First-principles data

formula, system, functional, remark, Arrhenius activation energy for desorption of the gaseous product at 250 °C [eV], log10[k_des(product) (s⁻¹)] at 250 °C
amorphous SiO2 with 4.1×10¹⁴ OH/cm², "reaction OH* + MeSH → SMe* + H2O (MeSH = methanethiol), supercell area 1.45 nm², p_gas = 10 Pa", transition-state theory on optB88-vdW//r2SCAN+rVV10, not checked against measurements; one patch of a glass that a learned potential made; the reference surface relaxed to a lower form; the slab has a lower form, 0.35, 11.7